bare alpha-Al2O3 (0001), intact adsorbed CH3F, adsorption density 0.73 nm⁻²
functional: r2SCAN on r2SCAN+rVV10 geometries
ΔE_vac (adsorbate-covered minus adsorbate-free surface): -0.51 eV

HfO2(-111) (monoclinic, clean surface), reacted CF3COOH (split into C2F3O2 (on Hf) and H (on O)), adsorption density 0.76 nm⁻²
functional: r2SCAN on r2SCAN+rVV10 geometries
remark: other products may be lower
ΔE_vac (adsorbate-covered minus adsorbate-free surface): 0.15 eV

bare β-Si3N4(10-10), intact adsorbed RuCp2, coverage 0.76 per nm²
functional: r2SCAN on r2SCAN+rVV10 geometries
ΔE_vac (adsorbate-covered minus adsorbate-free surface): -2.34 eV

ZrO2(-111) (monoclinic, clean surface), reacted SiMe3F (split into C3H9Si (on O) and F (on Zr)), adsorption density 0.75 nm⁻²
functional: r2SCAN on r2SCAN+rVV10 geometries
remark: other products may be lower
ΔE_vac (adsorbate-covered minus adsorbate-free surface): -0.36 eV

α-cristobalite SiO2(101) with 4.9 Q³ silanols/nm², adsorbed product of the step O-VO(OiPr)2* + H → O-VO(OiPr)* + iPrOH (earlier: VO(OiPr)3 binds at O-H and loses OiPr as iPrOH), adsorption density 0.61 nm⁻²
functional: r2SCAN on r2SCAN+rVV10 geometries
remark: the product may have lower forms
ΔE_vac (adsorbate-covered minus adsorbate-free surface): 0.12 eV

bare MgO(100), intact adsorbed iPrOH, coverage 0.71 per nm²
functional: r2SCAN on r2SCAN+rVV10 geometries
ΔE_vac (adsorbate-covered minus adsorbate-free surface): -0.13 eV

bare GaAs (110) substrate, intact adsorbed iPrOH, adsorption density 0.74 nm⁻²
functional: r2SCAN on r2SCAN+rVV10 geometries
ΔE_vac (adsorbate-covered minus adsorbate-free surface): -0.68 eV

OH- and H-passivated Si(100)-2×1 (one of each per dimer, OH lining one side of the row and H the other), reacted GeCl4 (split into Cl3Ge (on Si) and Cl (on Si)), adsorption density 0.85 nm⁻²
functional: r2SCAN on r2SCAN+rVV10 geometries
remark: the surface is metastable, as it has a lower form; includes a rearrangement of the slab; other products may be lower
ΔE_vac (adsorbate-covered minus adsorbate-free surface): 0.83 eV